{"formula": "tantalum impurity at the CSL Σ5 (310)[001] symmetric tilt boundary in fcc iridium", "case": "solute on the Ir site 2.9 Å away from the interface plane, boundary area of 0.94 nm² per solute atom", "xc": "r2SCAN", "remark": "this method missed its lab check", "ΔE_seg (bulk Ir substitutional reference, negative = exothermic segregation) [eV]": 0.12}
{"formula": "Sn at the Ir/TaN coincidence phase boundary, (111) plane of Ir against the Ta-terminated (0001) plane of WC-type TaN", "case": "substituting at the Ir site of greatest compression, areal density one solute per 1.02 nm², 16:13 cell matching, rotation angle 13.9°, TaN in-plane strains of 2.7% and 2.7%", "xc": "r2SCAN", "remark": "not checked against measurements; an idealized interface, with no sites tried inside the TaN", "ΔE_seg (bulk Ir substitutional reference, negative = exothermic segregation) [eV]": -0.02}
{"formula": "Zr at the coincidence heterointerface of Ir(111) on Si-terminated 3C-SiC(111)", "case": "solute coverage 1 atom per 0.77 nm², 4:3 coincidence cell, 30° rotation, SiC strained 1.9% and 1.9%", "xc": "RPBE", "remark": "not checked against measurements; an idealized interface, with no sites tried inside the SiC", "ΔE_seg for the most stable segregation site, bulk Ir substitutional reference (negative = attractive) [eV]": -0.78}
{"formula": "Ta at the coincidence interface of Ir(111) with β-Si3N4(0001)", "case": "substituting for Ir 1.0 Å from the interface plane, one solute atom per 1.60 nm², matched at 25:3 surface cells, rotated by 30°, Si3N4 strained by 3.2% and 3.2%", "xc": "r2SCAN", "remark": "not checked against measurements; an idealized interface, with no sites tried inside the Si3N4", "ΔE_seg (bulk Ir substitutional reference, negative = exothermic segregation) [eV]": -0.63}
{"formula": "Cu at the Ir(111)/N-terminated wurtzite AlN(000-1) coincidence interface", "case": "on the most open Ir position, 1 solute per 0.77 nm², 4:3 surface-cell ratio, 30° in-plane rotation, AlN under 1% and 1% strain", "xc": "r2SCAN", "remark": "not checked against measurements; an idealized interface, with no sites tried inside the AlN", "ΔE_seg (bulk Ir substitutional reference, negative = exothermic segregation) [eV]": -0.41}
{"formula": "Mg at the Ir(111)/TiN(111) coincidence interface with Ti-terminated TiN", "case": "solute coverage 1 atom per 1.02 nm², 16:13 coincidence cell, 13.9° rotation, TiN strained 0.8% and 0.8%", "xc": "r2SCAN", "remark": "not checked against measurements; an idealized interface, with no sites tried inside the TiN", "ΔE_seg for the most stable segregation site, bulk Ir substitutional reference (negative = attractive) [eV]": -0.14}